Simulation summary

Task: estimate the HSEsol result for AgInTeS [I2_12_12_1].
Answer: net magnetization 0.0 μB per atom

Q: What does DFT-HSE06 give for beta-dialuminum tritelluride?
A: The computed bandgap energy is 2.5 eV.
In the lab, Al2Te3 (phase not stated) shows a band gap of 2.4 eV.

Task: estimate the DFT-HSE06 result for Li6TaSb17O48 [C2].
Answer: volume per atom 11 A^3/atom

Task: estimate the r2SCAN+rVV10 result for Ga2VO4(AsO4) [P3_221].
Answer: E_ST (electron) 0.79 eV and energy of the self-trapped electron level below the conduction band edge 1.71 eV